Q: What does PBEsol (partly with r2SCAN force constants) + T-matrix and Boltzmann transport give for the point defect N(P) in zinc-blende InP (F-43m) (charge state 0, defect concentration 1×10²⁰ cm⁻³, T = 300 K, within the RTA) (remark: the same calculation in r2SCAN missed its lab check)?
A: The ν at 50% cumulative κ_L is 1.3 THz and the phonon mean free path Λ corresponding to a normalized cumulative thermal conductivity of 50% is 560 nm.

Task: estimate the harmonic transition-state theory on rev-vdW-DF2 result for the step in which adsorbed Ti(NH)I3 and adsorbed H react to give adsorbed Ti(NH)I2 and adsorbed HI on N/Ti-terminated TiN(100) (remark: this method missed its lab check on barriers; only an estimate, as no saddle converged).
Answer: common logarithm of the rate constant of the forward reaction in s⁻¹ per site, at 200 °C and unit coverages -3.2, common logarithm of the rate constant of the forward reaction in s⁻¹ per site, at 300 °C and unit coverages -0.3, common logarithm of the rate constant of the forward reaction in s⁻¹ per site, at 400 °C and unit coverages 1.7 and log10 of the site-normalized backward rate constant in s⁻¹ at unit coverages, 300 °C 12.3

Task: estimate the HSE06 on r2SCAN geometries result for a Zn atom (bonded to 4 O; 3.89 Å from the defect) (the lower in coupling of 2 such) at interstitial H (charge +1; as a hydroxyl; nearest metals Zn at 2.6 Å, Zn at 2.7 Å, Zn at 2.8 Å, Zn at 3.0 Å and Zn at 3.0 Å) in amorphous gallium zinc oxide with an atomic Ga:Zn ratio of 1:5 (remark: such values missed their lab check; a learned potential made the glass; includes a lasting rearrangement of the glass).
Answer: C_Q(⁶⁷Zn) 13.6 MHz

Q: What does CCSD(T)//ωB97X-D3(BJ) give for the gas-phase dissociative ionization e⁻ + GeHMeCl → GeMeCl⁺ + H + 2 e⁻ (remark: not checked against measurements)?
A: The thermochemical threshold at 0 K is 10.70 eV.

Task: estimate the RPBE on rescaled r2SCAN geometries result for the neutral point defect Va(Ni) in Ni2Al3 (P-3m1) (with pure nickel as the reservoir for the removed atom) (remark: not checked against measurements).
Answer: formation enthalpy 1.93 eV

Task: estimate the r2SCAN on r2SCAN+rVV10 geometries result for substitutional Sn on the Al site at the 180° domain wall lying in the (10-10) plane of wurtzite AlN (zigzag IDB*, defect charge +1 e, 1 defect/93 Å² of domain wall, wall constrained to stay flat while moving) (remark: not checked against measurements).
Answer: activation energy for motion of an equal area of pristine domain wall 3.110 eV

Task: estimate the DFT (r2SCAN) result for hcp-Ru STGB (10-11)[1-210] with Si solute (areal solute density 1/0.66 nm⁻²) (remark: only its sign was checked against measurements).
Answer: ΔW_sep per solute atom (Rice-Wang), solute at the most stable site of either fracture surface, negative for embrittlement -0.60 eV and change in the Griffith work of interfacial separation due to the solute (most stable site on either fracture surface) -0.15 J m⁻²

Task: estimate the ωB97M-V/SMD//B3LYP-D4 result for the aqueous oxidation of the Si-H bond of Si(NH2)3-H (a cluster model of hydrogen-rich nitride or polysilazane) by H2O2 (3 extra explicit H2O, [etchant] = 1 M, multistep oxidation pathway) (remark: this method missed its lab check).
Answer: electronic energy of the fourth transition state relative to the separated reactants (2 H transfers) -25.9 kJ/mol, relative electronic energy of intermediate 4 (adduct, separated reactants = 0) -97.8 kJ mol⁻¹ and E_elec(PC) rel. to isolated reactants -532.9 kJ mol⁻¹